Within HSE06 on r2SCAN geometries, an In atom (bonded to 5 O; 3.79 Å from the defect) at an O vacancy (charge 0; the missing O was bonded to 2 Ga and 1 Zn; nearest metals Zn at 1.5 Å, Ga at 1.5 Å, Ga at 2.6 Å, In at 3.3 Å and In at 3.8 Å) in low-density a-InGaZnO₄ (ρ = 5.24 g/cm³) (remark: such values missed their lab check, which had only other elements; a learned potential made the glass; includes a lasting rearrangement of the glass) is found to have a quadrupole coupling C_Q of ¹¹⁵In of 257 MHz.
a substitutional Si impurity at a lattice site 4.5 Å beneath the (111) surface of Pd was studied in BEEF-vdW on rescaled rev-vdW-DF2 geometries (remark: the same calculation in rev-vdW-DF2 missed its lab check on pure metals), where its substitution energy (Si taken from solid Si, Pd returned to solid Pd) equals -1.77 eV.
Within DFT (LDA), rutile TiO₂ with 2 Ti replaced by Al and 1 oxygen vacancy in a supercell of 16 formula units ((110) film with in-plane lattice fixed to MoO₂, most favorable arrangement found, P1 symmetry, a ≤ b in the ideal rutile frame) (remark: not checked against measurements; the rutile cell can't hold a distortion that may lower it; functionals disagree on whether it's polar; for one orientation of the dopants; the cell is polar, so this may be a frozen ferroelectric's response; undoped rutile TiO2 comes out much too soft; includes local shifts around the defects) is found to have an ionic polarization from formal charges of 7.2 μC/cm².
Within DFT (r2SCAN), Na and Sc co-doped wurtzite ZnO (4.17% and 4.17% of cation sites, respectively) (0 GPa, Zn₄₄Na₂Sc₂O₄₈ quasirandom supercell, single configuration) (remark: not checked against measurements) is found to have a lattice constant a of 3.261 Å and a lattice constant c of 5.216 Å.
Within B3LYP-D4/C-PCM, the first intermediate in the aqueous cleavage of the Si-H bond of Si(SiH3)(NH2)(OH)-H (a cluster model of silicon with nitrogen) by HF2⁻ (3 further explicit waters, etchant at 1 mol/L, associative path; at this point: adduct) is found to have a Si-H distance (bond to the leaving group) of 1.485 Å, a Si-F distance (new bond) of 1.745 Å and an angle between the new bond and the bond to the leaving group of 92 degrees.
the gas-phase ion-pair formation e⁻ + SiMe2(NHMe) → SiMe2⁻ + NHMe⁺ (rearranged) + e⁻ was studied in r2SCAN-D4//ωB97X-D3(BJ) (remark: not checked against measurements), where its thermochemical threshold energy at 0 K equals 8.79 eV.
layered hexagonal (held flat) AlN with La on 8.33% of the cation sites (clamped to the wurtzite phase's (0001) plane at +2% biaxial strain, one quasi-random Al44La4N48 cell) was studied in DFT (LDA) (remark: not checked against measurements), where its energy relative to the wurtzite film equals 290.2 meV per formula unit.
The Fe–H complex (Fe_{Ga}–Hᵢ) in α-gallium(III) nitride (charge 0, Cs symmetry, local vibrational mode: the highest of 4, mainly a stretch of N-H) was studied in DFT (r2SCAN), where its isotope shift of the harmonic wavenumber (D in place of the defect's H) equals -859.5 cm-1, its harmonic H/D wavenumber ratio (D in place of the defect's H) equals 1.374 and its isotope shift of the harmonic wavenumber (¹⁵N in place of ¹⁴N at an N 1.03 Å from the defect's H) equals -6.1 cm-1.
Within DFT (r2SCAN), a Ru substitutional on vanadium (Ru_{V}) in vanadium mononitride in P-6m2, no. 187 (chemical potentials bounded by the elemental phases or spontaneous vacancy formation, competing compounds not considered) (remark: not checked against measurements) is found to have a solution energy (V-rich, Ru from bulk Ru) of 3.67 eV and a solution energy (N-rich, Ru from bulk Ru) of 0.96 eV.
A C atom (in C11H24N3Zr, which has no bond to the surface; bonded to H, 2 C and Zr; one of 5 alike) of reacted ZrCp(NMe2)3 (turned into C11H24N3Zr (with H from the slab, with no bond to the surface)) on Ru(0001) with 1 ML of H in fcc sites (coverage = 0.99/nm2) was studied in r2SCAN ΔSCF on r2SCAN+rVV10 geometries (remark: its lab check passed, but had no case like this; other products may be lower; the hole is probably overscreened in this small cell; a charge-transfer final state, so the main line may lie higher), where its core-level C 1s binding energy (from the Fermi level, calibrated to one measured line) equals 285.65 eV.
A Mo atom (bonded to O and 4 Cl, and to O of the surface) of intact adsorbed MoOCl4 on a-Al₂O₃ (7.2 OH/nm²) (coverage = 0.90/nm2) was studied in r2SCAN+rVV10 (remark: one small patch, and a learned potential made the glass; the surface is metastable, as it has a lower form), where its bond length Mo-O equals 1.66 Å, its shortest bond length Mo-Cl equals 2.30 Å, its longest bond length Mo-Cl equals 2.37 Å, its bond length Mo-O (to the surface) equals 2.22 Å and its height above the adsorbate-free surface's top heavy atom equals 1.2 Å.
Within harmonic transition-state theory on rev-vdW-DF2, the Ir(CO)₄* fragmentation step giving Ir(CO)₃* + CO* on an Ir(111) slab (remark: this method missed its lab check on barriers) is found to have a log10 of the backward rate constant in s⁻¹ (300 °C, per site at unit coverages) of 5.5.
A P substitutional on Al (P_{Al}) in ordered In₀.₇₅Al₀.₂₅As in P-43m, no. 215 (alloy with ordered site occupancies) was studied in DD-RSH-CAM (remark: spin-orbit coupling matters here, and is left out), where its transition level above valence band (+2/+1) equals 0.70 eV, its transition level below conduction band (+2/+1) equals 0.45 eV, its transition level above valence band (+1/0) equals 0.96 eV and its transition level below conduction band (+1/0) equals 0.19 eV.
Within rev-vdW-DF2//r2SCAN+rVV10, an inhibitor layer of butanal (bound by butanal → C4H7O* + H*) on bare C54-TiSi2(001) (1.57 nm² cell) (remark: r2SCAN+rVV10 missed its lab check on layers' densities and losses; the slab has a lower form) is found to have a saturation coverage (until sites run out or further molecules gain over 1.4 eV less than the first) of 3.8 molecules per nm².
Within HSE06 on r2SCAN geometries, a Ga atom (bonded to 5 O; 2.48 Å from the defect) at interstitial H (charge +1; as a hydroxyl; nearest metals Zn at 2.3 Å, Zn at 2.4 Å, Ga at 2.5 Å, In at 2.9 Å and In at 2.9 Å) in amorphous In-Ga-Zn oxide (In:Ga:Zn = 2:1:3) (remark: such values missed their lab check; a learned potential made the glass; the sign means little, as η is near 1) is found to have a quadrupole coupling C_Q of ⁷¹Ga of 25.5 MHz.
zinc blende GaN with Mg on 2.08% of the cation sites and O on 2.08% of the anion sites (stress-free, one quasi-random Ga47MgN47O cell) was studied in HSE06 on r2SCAN+rVV10 geometries (remark: this method missed its lab check), where its theoretical band gap (counting any defect levels) equals 3.01 eV.